First-principles data

Fe3AlSi2 in P4/mmm, (110) slab, 3.9-Å-thick slab
functional: DFT-PBEsol
net magnetic moment μ: 0.74 μB/atom

MgZn2SSe2 in I-4m2
functional: DFT-PBEsol
atomic volume: 22.4 A^3/atom

Ti2Sn in Pnma
functional: DFT-r2SCAN
a-axis length: 5.580 angstrom
unit cell dimension b: 4.559 angstrom
lattice parameter c: 8.644 angstrom
mass density: 6.478 g/cm³
mean nearest-neighbour distance: 2.831 angstrom
smallest interatomic separation: 2.825 angstrom

PbSnS2 in R-3m, Ga_Sn, site fraction 1/8
functional: DFT (LDA)
remark: doubtful: it includes the strain energy of another functional's geometry
substitution energy: 0.37 eV

cubic TiF3, Hf_Ti, site fraction 1/8
functional: DFT-r2SCAN
electronic DOS in a window of about ±0.4 eV centered on the Fermi energy: 0.480 states/eV per atom
spin polarization ratio near the Fermi energy: 99.96 %
M_tot per cell: 8 μ_B
maximum site-projected spin moment: 0.960 μ_B

CaLa4Zn5 in P4/mmm
functional: vdW-DF2
electronic DOS in a window of about ±0.2 eV centered on the Fermi energy: 0.955 states/eV per atom

Mo3RuCo2Si3 in P3m1
functional: DFT-PBEsol
electronic DOS in a window of about ±0.4 eV centered on the Fermi energy: 0.578 states/eV per atom

Hf2TiSiO8 in I-4m2, Sb substituting for Ti, 1 in 4
functional: DFT-HSE06
computed maximum gap around the Fermi energy: 3.123 eV
computed energy separation between the highest filled and lowest empty states: 1.579 eV
M_tot per cell: 1 μ_B
maximum site-projected spin moment: 0.335 μ_B

TlPS3 in Immm, (110) surface, 15.4 Å film
functional: DFT-HSE06
computed VBM–CBM gap: 2.93 eV

ordered MoAs0.5P0.5 in P-6m2, W_Mo, site fraction 1/18
functional: DFT-r2SCAN
electronic DOS in a window of about ±0.4 eV centered on the Fermi energy: 0.419 states/eV per atom

Sr2Mg2SiGe in P4mm, neutral Mg_Ge, 24-atom supercell
functional: DFT-HSE06
electronic DOS in a window of about ±0.4 eV centered on the Fermi energy: 0.202 states/eV per atom

Pb2AsI in R3m, neutral V_Pb (6-fold site), vs. pure elements, 28 atoms/cell
functional: DFT-HSE06
remark: doubtful: it includes the strain energy of another functional's geometry
formation energy E_f: 1.51 eV

Ge2SbTe3 in P2_1/m
functional: rVV10
atomic volume: 31.8 A^3/atom

Ta3Mo5 in I4mm, (100) slab, 4.5-Å-thick slab
functional: DFT-r2SCAN
E_surf: 2.96 J/m2

Ti3Hf2C2N3 in C2, O_C (next to 2 Hf and 4 Ti), site fraction 1/10
functional: DFT-r2SCAN
a-axis length: 5.387 angstrom
unit cell dimension b: 15.61 angstrom
lattice parameter c: 3.130 angstrom
average distance from the dopant site to its 6 nearest neighbors: 2.283 angstrom
change in average atomic volume: -0.106 %

Cr2As in P4/nmm, (100) surface, 10.5 Å film
functional: DFT (LDA)
remark: doubtful: it includes the strain energy of another functional's geometry
E_surf: 2.26 J/m2